Calculated properties

## carbon [Fd-3m, cubic], substitutional W impurity (W_C), charge 0, spin 1, about Td symmetry, nucleus: C with 4 C at 1.53 to 1.55 Å, 4.38 Å from the atom with the most spin, mean of 12 alike
r²SCAN on HSE06 geometries results
spin-up minus spin-down electron count in the atom's Voronoi cell: 0.001 electrons